formula; case; functional; remark; minimum Cu–Cu bond length [Å]; d_max(Cu–Cu) [Å]; copper–antimony bond distance to the adsorbate [Å]
clean (111) surface of copper; "surface Cu atom (bonded to 9 Cu, and to Sb of the adsorbate; level with the adsorbate-free surface's top heavy atom) beside intact adsorbed SbCl3, at a coverage of 1.14/nm²"; r2SCAN+rVV10; at best metastable, as a reacted form is lower; 2.47; 2.58; 2.54